First-principles data

At the r2SCAN+rVV10 level, Y₈SnAs₃Te₄ (R3̄m) shows a computed band gap in the presence of spin-orbit coupling of 0.00 eV. At the r2SCAN+rVV10 level, YBi3 (Pmm2) shows a computed band gap in the presence of spin-orbit coupling of 0.00 eV.